amorphous gallium zinc oxide with an atomic Ga:Zn ratio of 2:1, O atom (bonded to 3 Ga; 3.68 Å from the defect) at interstitial H (charge -1; as a hydroxyl; nearest metals Ga at 2.4 Å, Zn at 2.4 Å, Zn at 2.5 Å, Ga at 3.0 Å and Ga at 3.4 Å) | DFT (r2SCAN) (remark: not checked against measurements; a learned potential made the glass; metals trap two of the electrons; includes a lasting rearrangement of the glass; without the cell's charged background, about 0.2 eV higher per unit of positive charge; with the core hole its sign may differ) | O 1s BE shift (initial state only) vs. mean O BE of the defect-free film -0.58 eV | O 1s binding energy shift in the initial-state approximation, relative to the same atom without the defect 0.11 eV
amorphous indium gallium oxide with an atomic In:Ga ratio of 2:1, O atom (bonded to 3 In; 3.38 Å from the defect) at interstitial H (charge -1; as a hydroxyl; nearest metals In at 2.1 Å, In at 2.4 Å, In at 2.4 Å, In at 2.7 Å and In at 2.8 Å) | DFT (r2SCAN) (remark: not checked against measurements; a learned potential made the glass; the structure isn't a minimum in HSE06; it may ionize in a larger cell; metals trap two of the electrons, and in HSE06 such forms are almost never as stable as charge +1; without the cell's charged background, about 0.2 eV higher per unit of positive charge; with the core hole its sign may differ) | O 1s BE shift (initial state only) vs. mean O BE of the defect-free film -0.74 eV | O 1s binding energy shift in the initial-state approximation, relative to the same atom without the defect -0.05 eV
amorphous indium zinc oxide with an atomic In:Zn ratio of 5:1, O atom (bonded to 3 In and 1 Zn; 3.31 Å from the defect) at an O vacancy with one H 2.1 Å away (charge -1; as H on metal; the missing O was bonded to 3 In; the metals nearest to the vacant site are In at 1.7 Å, In at 1.8 Å, In at 2.2 Å, In at 3.6 Å and In at 3.9 Å) | DFT (r2SCAN) (remark: not checked against measurements; a learned potential made the glass; the structure isn't a minimum in HSE06; metals trap two of the electrons, and in HSE06 such forms are almost never as stable as charge +1; without the cell's charged background, about 0.2 eV higher per unit of positive charge; with the core hole its sign may differ) | O 1s BE shift (initial state only) vs. mean O BE of the defect-free film -0.06 eV | O 1s binding energy shift in the initial-state approximation, relative to the same atom without the defect -0.12 eV
amorphous In-Ga-Zn oxide (In:Ga:Zn = 2:3:1), O atom (bonded to 2 Ga and 1 Zn; 3.91 Å from the defect) at an O vacancy (charge 0; the missing O was bonded to 2 In, 1 Ga and 1 Zn; nearest metals Zn at 1.6 Å, Ga at 1.7 Å, In at 2.4 Å, In at 2.6 Å and In at 3.5 Å) | DFT (r2SCAN) (remark: not checked against measurements; a learned potential made the glass; with the core hole its sign may differ) | O 1s BE shift (initial state only) vs. mean O BE of the defect-free film -0.13 eV | O 1s binding energy shift in the initial-state approximation, relative to the same atom without the defect 0.08 eV
amorphous In-Ga oxide (In:Ga = 1:2), O atom (bonded to 3 Ga; 3.94 Å from the defect) at an O vacancy (charge +2; the missing O was bonded to 3 Ga; nearest metals Ga at 2.0 Å, Ga at 2.1 Å, Ga at 2.2 Å, In at 3.2 Å and Ga at 3.7 Å) | DFT (r2SCAN) (remark: not checked against measurements; a learned potential made the glass; includes a lasting rearrangement of the glass; without the cell's charged background, about 0.2 eV higher per unit of positive charge; with the core hole its sign may differ) | O 1s BE shift (initial state only) vs. mean O BE of the defect-free film 0.28 eV | O 1s binding energy shift in the initial-state approximation, relative to the same atom without the defect 0.29 eV
amorphous In-Ga-Zn-O (In:Ga:Zn = 1:4:1), O atom (bonded to 2 Ga and 1 Zn; 3.91 Å from the defect) at interstitial H (charge +1; as a hydroxyl; nearest metals Ga at 2.4 Å, Ga at 2.4 Å, Ga at 2.7 Å, In at 3.1 Å and Ga at 3.1 Å) | DFT (r2SCAN) (remark: not checked against measurements; a learned potential made the glass; without the cell's charged background, about 0.2 eV higher per unit of positive charge; with the core hole its sign may differ) | O 1s BE shift (initial state only) vs. mean O BE of the defect-free film -0.33 eV | O 1s binding energy shift in the initial-state approximation, relative to the same atom without the defect 0.18 eV
amorphous InGaZnO4 quenched at 3 K/ps, O atom (bonded to 2 In and 1 Zn; 1.54 Å from the defect) at interstitial H (charge -1; as a hydroxyl; nearest metals Ga at 2.3 Å, Zn at 2.4 Å, Zn at 2.5 Å, Zn at 2.6 Å and In at 2.6 Å) | DFT (r2SCAN) (remark: not checked against measurements; a learned potential made the glass; it may ionize in a larger cell; metals trap two of the electrons, and in HSE06 such forms are almost never as stable as charge +1; without the cell's charged background, about 0.2 eV higher per unit of positive charge; with the core hole its sign may differ) | O 1s BE shift (initial state only) vs. mean O BE of the defect-free film -0.37 eV | O 1s binding energy shift in the initial-state approximation, relative to the same atom without the defect 0.03 eV
amorphous In-Ga-Zn-O (In:Ga:Zn = 2:1:3), O atom (bonded to 2 In, 1 Ga and 1 Zn; 2.53 Å from the defect) at interstitial H (charge -1; as a hydroxyl; nearest metals Ga at 2.3 Å, In at 2.7 Å, Zn at 2.7 Å, In at 2.9 Å and In at 3.0 Å) | DFT (r2SCAN) (remark: not checked against measurements; a learned potential made the glass; the structure isn't a minimum in HSE06; it may ionize in a larger cell; metals trap two of the electrons, and in HSE06 such forms are almost never as stable as charge +1; without the cell's charged background, about 0.2 eV higher per unit of positive charge; with the core hole its sign may differ) | O 1s BE shift (initial state only) vs. mean O BE of the defect-free film 0.40 eV | O 1s binding energy shift in the initial-state approximation, relative to the same atom without the defect -0.04 eV
amorphous In-Ga oxide (In:Ga = 1:5), O atom (bonded to 4 Ga; 3.81 Å from the defect) at interstitial H (charge +1; as a hydroxyl; nearest metals Ga at 2.4 Å, Ga at 2.5 Å, Ga at 2.6 Å, Ga at 3.0 Å and Ga at 3.4 Å) | DFT (r2SCAN) (remark: not checked against measurements; a learned potential made the glass; without the cell's charged background, about 0.2 eV higher per unit of positive charge; with the core hole its sign may differ) | O 1s BE shift (initial state only) vs. mean O BE of the defect-free film 1.00 eV | O 1s binding energy shift in the initial-state approximation, relative to the same atom without the defect 0.11 eV
a-Ga2O3, O atom (bonded to 3 Ga; 3.56 Å from the defect) at interstitial H (charge +1; as a hydroxyl; nearest metals Ga at 2.5 Å, Ga at 2.5 Å, Ga at 2.7 Å, Ga at 2.9 Å and Ga at 3.1 Å) | DFT (r2SCAN) (remark: not checked against measurements; a learned potential made the glass; without the cell's charged background, about 0.2 eV higher per unit of positive charge; with the core hole its sign may differ) | O 1s BE shift (initial state only) vs. mean O BE of the defect-free film 0.82 eV | O 1s binding energy shift in the initial-state approximation, relative to the same atom without the defect 0.40 eV